Simulation summary

Calculations on one NO molecule in hydrogenated amorphous carbon (a-C:H) with 36% H (modelled as C96H54) (at one cell's lowest site, centred 2.64 Å from the nearest atom of the undisturbed glass, closest contact N to H 2.37 Å, at rest) with r2SCAN+rVV10 (remark: the glass is a bond-switching model; the search can miss sites where the gas takes an electron or reacts) yield a highest harmonic eigenfrequency of the guest with the glass immobilised of 1880 cm^-1, a 2nd highest harmonic eigenfrequency of the guest with the glass immobilised of 150 cm^-1, a 3rd highest guest harmonic frequency in the frozen-host approximation of 70 cm^-1, a rigid-host harmonic frequency ω of guest mode 4 (in descending order of frequency) of 60 cm^-1, a rigid-host harmonic frequency ω of guest mode 5 (in descending order of frequency) of 50 cm^-1 and a rigid-host harmonic frequency ω of guest mode 6 (in descending order of frequency) of 40 cm^-1.

With ωB97M-V//ωB97X-D3(BJ), we obtain for bond cleavage in gaseous SbF2Br⁻ yielding SbFBr⁻ and a neutral F atom (remark: not checked against measurements; a ground state's spin is unsure) a reaction energy for dissociation at 0 K of 4.56 eV.